DFT results

We ran r2SCAN+SOC on a Zn-on-Al substitution (Zn_Al) in Ti6Al2N (space group P-3m1) (1 in 6) and found that its density of states within about 0.4 eV of the Fermi level is 0.917 states/eV per atom.
We ran optB88-vdW on a Ca-on-Ga substitution (Ca_Ga) in B2 CoGa (space group Pm-3m) (25% Ca) and found that its density of states within about 0.4 eV of the Fermi level is 0.599 states/eV per atom.
We ran rVV10 on a S-on-I substitution (S_I) (site 1 of 2) in H2I3 (space group Fdd2) (1 in 18) (remark: doubtful) and found that its density of states within about 0.4 eV of the Fermi level is 0.441 states/eV per atom.
When a (110)-oriented Y3AlN surface (space group Cmcm) (6.8 Å film) is calculated with DFT (LDA), the density of states within about 0.4 eV of the Fermi level is 0.884 states/eV per atom.
We ran DFT (LDA) on a neutral Cu monovacancy (V_Cu) (site 1 of 7) in AuCu14Zn (space group Amm2) (48-atom cell) and found that its density of states within about 0.4 eV of the Fermi level is 0.292 states/eV per atom.
When a neutral Al-on-Mo antisite (Al_Mo) (next to 9 Al and 3 Ni) in Mo2NiAl9 (space group P1) (36-atom cell) is calculated with hybrid DFT (HSE06), the density of states within about 0.4 eV of the Fermi level is 0.217 states/eV per atom.
We ran DFT (r2SCAN) on Pd4Bi4Te3Se (space group R3) and found that its density of states within about 0.4 eV of the Fermi level is 0.408 states/eV per atom and its energy of mixing from PdBiSe and PdBiTe in the P213 structure is 7.740 meV/atom.
When a B-on-C substitution (B_C) in Hf2ZnC (space group P63/mmc) (1 in 8) is calculated with optPBE-vdW, the density of states within about 0.4 eV of the Fermi level is 0.628 states/eV per atom.